Computed values

When the (001) surface of rock-salt HfN (Fm-3m) (6.7 Å film) is calculated with DFT-r2SCAN, the density of states N(E) averaged over approximately E_F ± 0.2 eV is 0.286 states/eV per atom.
When the (10-10) AlMg surface (R-3m) (14.0 Å thick layer) is calculated with revPBE, the density of states N(E) averaged over approximately E_F ± 0.2 eV is 0.445 states/eV per atom.
When the (010) WSiGe surface (Pmmn) (8.1 Å thick layer) is calculated with DFT (LDA), the density of states N(E) averaged over approximately E_F ± 0.2 eV is 0.718 states/eV per atom.
When the (110) TiHfGe2Si2 surface (F222) (6.5 Å thick layer) is calculated with DFT-PBEsol, the density of states N(E) averaged over approximately E_F ± 0.2 eV is 0.450 states/eV per atom.